Simulation summary

| crystal | symmetry | functional | remark | result | observed |
|---|---|---|---|---|---|
| Nd3CuGeS7 | P63 | r²SCAN | 4f levels left out | energy above hull 0.0 meV/atom; density 5.00 g/cm³ | density 5.123 g/cm³ (hexagonal, X-ray density from lattice parameters) |
| CoPuF5 | C2/c | r2SCAN+U shifted to the HSE06 gap | - | onset of direct absorption at 1 per μm 4.51 eV; theoretical onset above band gap 0.64 eV; onset of direct absorption at 10 per μm 7.28 eV; direct absorption at 589 nm 0.00 per μm; efficiency of an ideal solar cell 0.5 μm thick by direct absorption 0.0 % | - |